First-principles data

The (10-10) facet of Mn5Ge3 in P63/mcm, No. 193 (Ge termination above Mn) was studied in r²SCAN, where its surface formation energy equals 1.31 J m⁻².
The (150) facet of InAsSe3 in Cmc21, No. 36 (Se termination above AsSe) was studied in r2SCAN+rVV10, where its surface formation energy equals 0.36 J m⁻².
Within r²SCAN, the (010) facet of AgGaS2 in Pna21, No. 33 (S termination above AgGa) is found to have a surface formation energy of 0.42 J m⁻².
The (100) surface of Ca3In2P4 in Pnnm (ending in half a plane of Ca over In) was studied in r²SCAN, where its surface formation energy equals 0.64 J m⁻².
Within r²SCAN, the (110) facet of Pd2ZrSn in Fm-3m, No. 225 (Pd2ZrSn termination above Pd2ZrSn) is found to have a surface formation energy of 1.39 J m⁻².
Within r2SCAN+rVV10, the (110) surface of C4H6DyFO6 in C2/m (ending in O over DyHO) is found to have a surface formation energy of 0.66 J m⁻².
Experimentally, Ge (Fd-3m) has a surface energy of 1.06 J/m² ({111} implied). The (110) facet of Ge (a half layer of Ge termination above Ge) was studied in r²SCAN, where its surface formation energy equals 1.35 J m⁻².
Within r²SCAN, the (010) facet of Sr2LaSbO6 in P21/c, No. 14 (O termination above O and SrO) is found to have a surface formation energy of 1.09 J m⁻².
Within r2SCAN+rVV10, the (001) facet of C5H4N2O5Pb in P21/c, No. 14 (H (out of CHON) termination above CON (out of CHON), C3O, CO2N, H, PbH2O, PbH2O, H, CO2N, C3O, CHON, CHON and C3O) is found to have a surface formation energy of 0.34 J m⁻².
Within r²SCAN, the (001) facet of WMo3 in Cmcm, No. 63 (WMo3 termination above WMo3) is found to have a surface formation energy of 3.15 J m⁻².
The (20-1) facet of BaV2O6 in C2/m, No. 12 (O termination above V) was studied in r²SCAN, where its surface formation energy equals 0.34 J m⁻².
The (11-20) facet of LaCr6S8 in R-3, No. 148 (S termination above CrS) was studied in r²SCAN, where its surface formation energy equals 0.53 J m⁻².
The (001) facet of C7H7KO6S in P-1, No. 2 (2 O termination above K) was studied in r2SCAN+rVV10, where its surface formation energy equals 0.18 J m⁻².
The (001) facet of RhAuIn4 in P4/mmm, No. 123 (a half layer of Au termination above 2 In) was studied in r²SCAN, where its surface formation energy equals 0.92 J m⁻².
Within r²SCAN, the (0001) facet of ilmenite ZnSnO3 (Zn termination above 3 O) is found to have a surface formation energy of 0.56 J m⁻².
Within r²SCAN, the (110) facet of chalcopyrite GaAlAs2 (GaAlAs2 termination above GaAlAs2) is found to have a surface formation energy of 0.78 J m⁻².
The (001) surface of CrP2 in C2/m (ending in P over Cr) was studied in r²SCAN, where its surface formation energy equals 1.58 J m⁻².
The (100) facet of Ag8In in I4/mmm, No. 139 (a half layer of Ag2In termination above 3 Ag) was studied in r²SCAN, where its surface formation energy equals 1.03 J m⁻².
The (100) facet of Ba2YInTe5 in Cmc21, No. 36 (Ba2YInTe5 termination above Ba2YInTe5) was studied in r2SCAN+rVV10, where its surface formation energy equals 0.72 J m⁻².
The (110) facet of C15 SrPt2 (a half layer of Pt termination above SrPt) was studied in r²SCAN, where its surface formation energy equals 1.30 J m⁻².
Within r²SCAN, the (101) facet of Nd2Ni2Al in Immm, No. 71 (a half layer of Ni termination above Nd) is found to have a surface formation energy of 1.34 J m⁻².
The (0001) facet of Sc2HfN2 in R-3m, No. 166 (Sc termination above N) was studied in r²SCAN, where its surface formation energy equals 1.38 J m⁻².
Within r²SCAN, the (011) facet of MnP-type RhGe (Ge termination above Rh) is found to have a surface formation energy of 1.34 J m⁻².
Within r²SCAN, the (001) facet of Ba2CuSi2O7 in P-421m, No. 113 (2 Ba termination above 2 O) is found to have a surface formation energy of 0.91 J m⁻².
The (21-30) surface of 6H-ZnS in P63mc (ending in ZnS over ZnS) was studied in r²SCAN, where its surface formation energy equals 0.68 J m⁻².
Within r2SCAN+rVV10, the (111) surface of La2AlSb4 in P-4m2 (ending in half a plane of Al over La) is found to have a surface formation energy of 0.83 J m⁻².
Within r2SCAN+rVV10, the (100) facet of BaAgScTe3 in P21/m, No. 11 (Ag termination above Te) is found to have a surface formation energy of 0.62 J m⁻².
Within r²SCAN, the (010) facet of ScTaO4 in Pnc2, No. 30 (O termination above O and ScTa) is found to have a surface formation energy of 1.85 J m⁻².
Within r2SCAN+rVV10, the (10-17) surface of SrCaTe2 in R-3m (ending in half a plane of Ca over Te) is found to have a surface formation energy of 0.65 J m⁻².
The (010) facet of NH4NaMnP2O7·3H2O in Cc, No. 9 (H termination above 2 H) was studied in r2SCAN+U, where its surface formation energy equals 0.32 J m⁻².
Within r²SCAN, the (1-10) facet of Ba2Cu2FeF12 in P-1, No. 2 (F termination above F) is found to have a surface formation energy of 0.39 J m⁻².
Within r2SCAN+rVV10, the (110) surface of C7H9BrCuN in C2/c (ending in half a plane of H over H (out of CH), CH (out of C2H), H, H, half a plane of C, C, C (out of C2H), C (out of CH), 3 H, C, half a plane of H and C) is found to have a surface formation energy of 0.13 J m⁻².